rVV10 gives trigonal VSnS3Te [P3m1, #156] (remark: doubtful: it relaxed to a cell whose proportions differ from the given one's by over 8%) a lowest optical phonon at the zone centre (negative if imaginary) of -91.88 cm⁻¹.
PET-OMAD-S+D3(BJ) (machine-learned potential) predicts that rock-salt BaO [Fm-3m] has a volume of 20 Å³/atom.
PBEsol gives hexagonal Zr4C2SbTe [P-6m2, #187] a lowest optical phonon at the zone centre (negative if imaginary) of 86.41 cm⁻¹, a resistivity from phonons at 300 K (in the basal plane) of 22.60 μΩ cm, a resistivity from phonons at 300 K (along c) of 39.29 μΩ cm, an electron-phonon coupling constant λ of 0.426 and an electrons' mean free path at 300 K of 7.957 nm.
SevenNet-0 (machine-learned potential) gives orthorhombic TaIr5 [Cmmm, #65] (+0.75% (001) biaxial strain) (remark: without LO-TO splitting) a highest zone-center phonon of 150 cm-1.
PBEsol predicts that HfTa2VC3 [R3m] has a lowest optical phonon at the zone centre (negative if imaginary) of 59.16 cm⁻¹, a resistivity from phonons at 300 K (in the basal plane) of 116.6 μΩ cm, a resistivity from phonons at 300 K (along c) of 95.08 μΩ cm, an electron-phonon coupling constant λ of 0.816 and an electrons' mean free path at 300 K of 1.783 nm.
r2SCAN gives tetragonal Al2CO [P-4m2, #115] (+3% (001) biaxial strain) a calculated smallest direct gap of 2.180 eV.
HSE06 gives tetragonal Nb5Fe [P4/mmm, #123] a formation energy of 0.1 eV/atom.
PBEsol predicts that monoclinic TiVGeSi3 [C2, #5] has a bulk modulus of 160 GPa.
r2SCAN predicts that tetragonal ScZr2Al [I-4m2, #119] has a lattice constant a of 4.308 Å, a lattice constant c of 9.102 Å, a density of 5.002 g/cm³ and a mean distance to the nearest neighbour of 3.046 Å.
r2SCAN gives monoclinic Hf2TiSe5S [Cm, #8] (remark: doubtful: it includes the strain energy of another functional's geometry) an energy of mixing from Hf2TiS6 and Hf2TiSe6 in the C2/m structure of 5.716 meV/atom.
PBEsol gives monoclinic K2Na3H5 [C2/m, #12] a bulk modulus of 19 GPa.
SCAN+rVV10 predicts that Sr3AsP [Pmmn] has a calculated smallest direct gap of 1.308 eV.